Within ωB97X-D3(BJ), gaseous BH2(NCO) (name: (isocyanato)borane) is found to have a distance between the central B atom and a coordinating H atom of 1.193 Å, a distance between the boron and nitrogen atoms of 1.417 Å, a hydrogen–boron–hydrogen angle of 122 deg, a smallest H–B–N valence angle of 118 deg and a maximum H-B-N angle of 119 deg.

gaseous BH2(iBu) was studied in PBE0-D3(BJ), where its B-L bond length (L bound through H) equals 1.198 Å, its B-L bond length (L bound through C) equals 1.548 Å, its intrinsic atomic orbital charge on the central B equals 0.06 e and its atoms-in-molecules (AIM) charge of the central B atom equals 1.93 e.

gaseous BH3(AsH3) (name: (arsine)trihydridoboron) was studied in ωB97X-D3(BJ), where its distance between the central B atom and a coordinating H atom equals 1.208 Å, its distance between the boron and arsenic atoms equals 2.059 Å, its angle As-B-H equals 103 deg and its hydrogen–boron–hydrogen angle equals 115 deg.